Computed values

With DFT-r2SCAN, we obtain for RuPtInSb (ruthenium platinum indium antimonide) in Cm, #8 ((001) biaxial strain, ε_∥ = +2.4%, ε_⊥ = 0) a mean density of states in a window of roughly ±0.2 eV centred on E_F of 0.450 states/eV per atom, an E_strain of 20.70 meV atom⁻¹ and a direction-averaged in-plane stress σ_ip (positive for tension) of 6.667 GPa.